Calculated properties

## ordered Sn0.25Si0.75O2 (P2)
rigid-ion Morse (force field) results
remark: doubtful: it relaxed to a cell whose proportions differ from the given one's by over 8%
bulk modulus: 158 GPa

## ordered GeTe0.75S0.25 (R3m)
MACE-MPA-0 (machine-learned potential) results
bulk modulus: 33 GPa